DFT results

compound  symmetry  functional  remark  top zone-centre optical mode [cm-1]
potassium scandium titanium oxide KScTi2O6  I-42m  MACE-MPA-0 (machine-learned potential)  without LO-TO splitting  774